Calculated properties

When WC-type MoC (+1.8% shear deformation between [0001] and [112̄0]) is calculated with PET-OMAD-S (machine-learned potential), the E(ε) − E(0) is 2.247 meV atom⁻¹ and the shear stress σs is 3.857 GPa.